With r2SCAN+U, we obtain for SrCaCrNbO₆ [No. 7] a bulk modulus B_0 of 179 GPa.
With r2SCAN+D4, we obtain for MoAs₂O₇ [No. 14] a bulk modulus B_0 of 28 GPa.
With PBEsol, we obtain for NbS (niobium monosulfide) [No. 187] a bulk modulus B_0 of 199 GPa.
Calculations on Sc9Al3O2 [P-3m1] with r2SCAN+rVV10 yield a bulk modulus B_0 of 93 GPa.
Calculations on La3Ni4Si4 [Immm] with r²SCAN yield a bulk modulus B_0 of 109 GPa.
With r²SCAN, we obtain for SmCo4B4 [P42/n] a bulk modulus B_0 of 207 GPa.
With r²SCAN, we obtain for FePd2Pt5 [I4/mmm] a bulk modulus B_0 of 232 GPa.
With r2SCAN+rVV10, we obtain for C₈F₈ [No. 88] a bulk modulus B_0 of 13 GPa.
Calculations on L12 FePt3 [Pm-3m] with r²SCAN yield a bulk modulus B_0 of 250 GPa.
Calculations on Ba₅O₄ [No. 87] with r2SCAN+rVV10 yield a bulk modulus B_0 of 52 GPa.
Calculations on Mn2Pd3Sn [C2/m] with r²SCAN yield a bulk modulus B_0 of 138 GPa.
With r2SCAN+rVV10, we obtain for ordered PbTe₀.₅Se₀.₅ [No. 166] a bulk modulus B_0 of 49 GPa.